Simulation summary

| Formula | Space group | Functional | Volumetric mass density [g/cm3] | E_hull (compound itself excluded from the hull) [meV atom⁻¹] | Cohesive energy per atom [eV/atom] |
|---|---|---|---|---|---|
| AlCO₄ | P3̄ | r²SCAN+rVV10 | 1.93 | 88 | 5.82 |